Computed values

At the HSE06 hybrid DFT level, F4 O2 Rb2 Te1(101) (space group I4/m) (10.2 Å film) shows an ionisation energy of 7.55 eV.